First-principles data

initially bare α-Al2O3(0001), then modified (O replaced by 2 F: 0.7 per nm²), recoil ejection of F from the surface, kick along the outward normal to the F atom, which has 3 F-Al bonds to the surface and lies 2.33 Å below the highest atom, 1.37 nm² cell at 0 K, one trajectory after a recoil of 14.97 eV by r²SCAN molecular dynamics -> kinetic energy of the fluorine atom's motion normal to the surface at 43.19 fs into the trajectory 2.86 eV, kinetic energy of the fluorine atom's motion normal to the surface at 52.34 fs into the trajectory 2.45 eV